Simulation summary

Formula & Case & Theory & Zn-Br distance in the product between the atoms that were meant to bond [Å] \\
\hline
clean w-ZnO(10$\bar{1}$0) & etch step *ZnBr + *O + HBr(g) → *ZnBr-Br + *O-H, where Br is shared with Zn (HBr splitting its H-Br bond; once the site has reacted with 1 HBr), 1.34 nm² cell & r2SCAN+rVV10 & 3.01 \\